Q: What does r2SCAN+rVV10 give for MnFe3Pt2Co2 (space group Pmmm, No. 47)?
A: The mean density of states in a window of roughly ±0.2 eV centred on EF is 0.592 states/eV per atom, the spin polarisation near the Fermi level is -56.50 % and the largest on-site spin moment is 3.800 μB.